compound, space group, system, method, remark, result, measured
Fr2LuAgI2Br4, I4/mmm, -, OFR2, -, energy of formation -1.68 eV/atom, -
Mg2NiZn, No. 225, -, DFT (r2SCAN), without LO-TO splitting, top optical phonon 292 cm-1, -
YLuZnIn, I4/mmm, -, SevenNet-l3i5 (machine-learned potential), doubtful: it relaxed to a cell whose proportions differ from the given one's by over 8%, shear modulus (Hill average) 15.42 GPa; Young's modulus (Hill average) 42.62 GPa; highest zone-centre vibration of the computed cell 135.7 cm⁻¹; energy of mixing from Y2ZnIn and Lu2ZnIn in the P4/mmm structure 1.667 meV/atom; Poisson's ratio (Hill average) 0.382; longitudinal speed of sound in a polycrystal 3.257 km/s, -
In2GeS, No. 122, -, DFT (r2SCAN), -, energy of formation -0.35 eV/atom, -
In2AlN3, No. 156, -1% [0001] uniaxial strain, PBEsol on HSE06 bands+SOC, -, "electron mobility at 300 K (mean over directions) 1753 cm²/(V s); electron mobility at 300 K (along the stress) 1833 cm²/(V s); electron mobility at 300 K (across the stress, on average) 1713 cm²/(V s); hole mobility at 300 K (mean over directions) 59.82 cm²/(V s); hole mobility at 300 K (along the stress) 17.19 cm²/(V s); hole mobility at 300 K (across the stress, on average) 81.13 cm²/(V s)", -
KLaO2, No. 160, -, mBJ, -, theoretical smallest direct gap 5.191 eV, -
Pd3In, Pm-3m, -1.5% biaxial strain in the (111) plane, DFT (PBEsol), without LO-TO splitting, top optical phonon 217 cm-1, -
Sr2SeI2, No. 164, -, vdW-DF2, -, mean electron mass 0.61 m_e, -
CdI2-type SiS2, P-3m1, at 4.5 GPa, MS1, -, theoretical smallest direct gap 2.577 eV, -
Sn2Si3Ge3, No. 6, +2% [001] uniaxial strain, DFT-LDA, -, volume 24.3 Å³/atom, -
CaAgZnSi2, No. 119, (001) in-plane biaxial strain of +3%, hybrid DFT (HSE06), without LO-TO splitting, top optical phonon 456 cm-1, -
MgHgZn2Se4, No. 115, -, DFT-LDA, -, theoretical band gap 0.50 eV, -
Kr, No. 194, at 3 gigapascals, HSE12s, -, theoretical band gap 9.10 eV, Kr (solid) at ambient pressure: band gap 11.6 eV (direct)
Cs2Cd2SSe2, C2/m, on the lattice of Rb2Cd2SSe2, DFT (r2SCAN), without LO-TO splitting, top optical phonon 347 cm-1, -
Al5P3As2, No. 44, at 4 gigapascals, TPSSh, -, volume 20.6 Å³/atom, -
Al3PAs2, P3m1, +0.8% biaxial strain in the (0001) plane, DFT (PBEsol), -, "energy relative to the unstrained cell 1.430 meV/atom; mean in-plane stress, positive in tension 1.308 GPa", -
Mg2Cd4TeSSe4, C2/m, -, PET-MAD-S 1.6 (machine-learned potential), -, lowest optical phonon at the zone centre (negative if imaginary) 46.78 cm⁻¹, -
TiAlC2, No. 123, -, DFT (PBEsol), -, elastic constant C13 127.5 GPa; elastic constant C33 391.6 GPa; elastic constant C44 79.70 GPa; Poisson's ratio (Hill average) 0.290; longitudinal speed of sound in a polycrystal 9.450 km/s; transverse speed of sound in a polycrystal 5.142 km/s, -
CaHN, No. 107, -, optB88-vdW, -, volume 11.8 Å³/atom, -
In3GaTeSeS2, No. 6, -, EV93, -, theoretical band gap 1.40 eV, -
AsCl2Br, No. 1, -, DFT-LDA, -, energy of formation -0.80 eV/atom, -
Ge3Si11, No. 160, -, hybrid DFT (HSE06), -, theoretical band gap 1.09 eV, -
BaSrAg2Ge6, Amm2, -, DFT (r2SCAN), -, density of states within about 0.4 eV of the Fermi level 0.268 states/eV per atom; highest zone-centre vibration of the computed cell 207.2 cm⁻¹; energy of mixing from SrAgGe3 and BaAgGe3 in the I4mm structure 1.762 meV/atom, -
CsPSO2, No. 71, -, HSE06+BSE, -, binding energy of the lowest direct exciton 2.899 eV, -